{"formula": "LuNbO4", "sg": "#13", "case": "(001) in-plane biaxial strain of +1.5%", "xc": "GGA-PBEsol", "strain energy per atom [meV/atom]": 4.015, "mean in-plane stress σ_∥ (positive = tensile) [GPa]": 3.866}
{"formula": "Mn2CoNi", "sg": "#47", "case": "(100) in-plane biaxial strain of +0.75%", "xc": "MEAM (force field)", "volume per atom [Å³/atom]": 11.6}